## gas-phase ion-pair formation e⁻ + AlMe2(dmp) → AlMe(dmp)⁺ + CH3⁻ + e⁻, dmp: 3-dimethylaminopropyl
B2GP-PLYP-D3(BJ)//ωB97X-D3(BJ) results
remark: not checked against measurements
reaction threshold energy from thermochemistry at 0 K: 8.26 eV

## fragmentation of an isolated CF3SO3H molecule into SO2(OH)⁻ and CF3 upon electron attachment, parent molecule: trifluoromethanesulfonic acid
r²SCAN-D4//ωB97X-D3(BJ) results
remark: not checked against measurements
reaction threshold energy from thermochemistry at 0 K: -0.37 eV

## ionizing electron–Ir(OH)3 collision producing Ir(OH)2 + OH⁺ + 2e in the gas phase
CCSD(T)//ωB97X-D3(BJ) results
remark: not checked against measurements; a ground state's spin is unsure
reaction threshold energy from thermochemistry at 0 K: 16.17 eV

## HfH2⁺ + O + 2e⁻ channel in electron ionization of gaseous Hf(O)H2
B2GP-PLYP-D3(BJ)//ωB97X-D3(BJ) results
remark: not checked against measurements
reaction threshold energy from thermochemistry at 0 K: 15.01 eV

## gas-phase electron-impact dissociative ionization Li(OAc) + e⁻ → OAc⁺ (rearranged) + Li + 2e⁻
PBE0-D3(BJ)//ωB97X-D3(BJ) results
remark: not checked against measurements
reaction threshold energy from thermochemistry at 0 K: 12.76 eV

## reaction SnH(NH2)2(g) + e⁻ → SnH(NH2)(g) + NH2⁻(g)
ωB97M-V//ωB97X-D3(BJ) results
remark: not checked against measurements
reaction threshold energy from thermochemistry at 0 K: 0.90 eV

## MoHF2⁺ + H + 2e⁻ channel in electron ionization of gaseous MoH2F2
B2GP-PLYP-D3(BJ)//ωB97X-D3(BJ) results
remark: not checked against measurements; a ground state's spin is unsure
reaction threshold energy from thermochemistry at 0 K: 11.50 eV

## gas-phase dipolar dissociation e⁻ + VS → V⁺ + S⁻ + e⁻
ωB97M-V//ωB97X-D3(BJ) results
remark: not checked against measurements; unsure, as CCSD(T) disagrees
reaction threshold energy from thermochemistry at 0 K: 8.60 eV